Formula & System & Functional & Remark & Result \\
\hline
α-cristobalite SiO$_2$(101) with a single-silanol density of 4.9 nm⁻² & band of the Si-O stretch of O bonded to Hf and Si (mixed with the Hf-O stretch of O bonded to Hf and Si; one mode per cell) at the reacting site after the step O-HfCl3* + tBuOH → O-HfCl2(OtBu)* + HCl (earlier: HfCl4 binds at O-H and loses Cl as HCl), simulation cell of 1.6 nm² & PBEsol & the product may have lower forms & mean length of the stretching bonds 1.623 Å \\
amorphous InGaZnO4 with 6.9 OH per nm² & band of the Ga-O stretch of OH bonded to Ga (2 modes per cell) at the reacting site after the step O-HfCl3* + H2O → O-HfCl2(OH)* + HCl (earlier: HfCl4 binds at O-H and loses Cl as HCl), 1.2 nm² cell & rev-vdW-DF2 & one small patch, and a learned potential made the glass; other bonds also changed, which the equation doesn't show; the product may have lower forms & mean length of the stretching bonds 1.825 Å \\
otherwise H-passivated (110) surface of Si & band of the symmetric Si-Cl stretch of Cl bonded to Si (mixed with the motion of the slab's own bonds; Si-Si stretch of Si bonded to three Cl and Si; the lower in wavenumber of 2 such; one mode per cell) at the reacting site after the step SiCl4(g) → SiCl3* + Cl* (at two bonded surface atoms (bare Si and bare Si)), simulation cell of 1.3 nm² & r2SCAN+rVV10 & the product may have lower forms & mean length of the stretching bonds 2.047 Å; Cartesian force constant between the bond's two atoms (along the bond) 14.5 eV/Å² \\
Ru(0001) + 1/4 ML O (hcp hollows, 2×2) & band of the O-C stretch of CH3 bonded to O (one mode per cell) at the reacting site after the step MeOH → OMe* + H* (MeOH dissociates at a bond to H), simulation cell of 1.0 nm² & rev-vdW-DF2 & the product may have lower forms & mean length of the stretching bonds 1.436 Å \\
β-Si3N4(0001) with 6.0 NH2 and 6.0 NH per nm² & band of the symmetric B-H stretch of BH2 bonded to B and N (2 modes per cell) at the reacting site after the step N-H* + B2H6 → N-B2H5* + H2, 1.5 nm² cell & PBEsol & the product may have lower forms & mean length of the stretching bonds 1.210 Å \\
bare Mo(110) & band of the C-C stretch of CH3 bonded to C (mixed with the rock of CH2 bonded to C and Ru; the higher in wavenumber of 2 such; one mode per cell) at the reacting site after the step Ru(dmbd)(CO)3 → Ru(dmbd)(CO)2* + CO* (dmbd = 2,3-dimethylbutadiene), 1.1 nm² cell & rev-vdW-DF2 & the product may have lower forms & mean length of the stretching bonds 1.503 Å \\
otherwise H-passivated (110) surface of Ge & band of the Ge-H stretch of GeH bonded to three Ge (one mode per cell) beside the reacting site before the step SiH3CH3(g) → SiH2CH3* + H* (at two bonded surface atoms (bare Ge and bare Ge)), simulation cell of 1.4 nm² & rev-vdW-DF2 & - & mean length of the stretching bonds 1.566 Å \\
AlN(10$\bar{1}$0) with all Al on-top sites singly occupied by NH$_2$ and all N on-top sites by H & band of the Hf-N stretch of NH bonded to Al and Hf (mixed with the Hf-N stretch of NH2 bonded to Hf; one mode per cell) at the reacting site before the step N-H* + N-Hf(NH2)3* → (N)2Hf(NH2)2* + NH3 (earlier: HfCl4 binds at N-H and loses Cl as HCl, then NH3 replaces the grafted group's Cl with NH2, releasing HCl (three times)), simulation cell of 0.9 nm² & rev-vdW-DF2 & - & mean length of the stretching bonds 2.049 Å \\
bare iridium (111) substrate & band of the antisymmetric C-H stretch of CH2 bonded to C and Zn (mixed with the antisymmetric C-H stretch of CH3 bonded to C; one mode per cell) at the reacting site before the step ZnEt* → Zn* + Et* (earlier: ZnEt2 dissociates at its bond to Et), simulation cell of 1.0 nm² & PBEsol & - & mean length of the stretching bonds 1.105 Å \\
hydroxylated monoclinic HfO2(-111), with 2.3 terminal OH and 2.3 bridging OH per nm² & band of the Si-O stretch of O bonded to Hf and Si (one mode per cell) at the reacting site after the step O-H* + SiMe3Cl → O-SiMe3* + HCl, 1.3 nm² cell & rev-vdW-DF2 & the product may have lower forms & mean length of the stretching bonds 1.654 Å \\
Si$_{0.5}$Ge$_{0.5}$(100)-(2×1) with the single dangling bond of every dimer atom passivated by H & band of the antisymmetric C-H stretch of CH3 bonded to N (the lower in wavenumber of 2 such; 5 modes per cell) at the reacting site after the step Si-H* + Hf(NEtMe)4 → Si-Hf(NEtMe)3* + HNEtMe, simulation cell of 1.2 nm² & r2SCAN+rVV10 & one random arrangement of the alloy; the product may have lower forms & mean length of the stretching bonds 1.100 Å; Cartesian force constant between the bond's two atoms (along the bond) 27.7 eV/Å² \\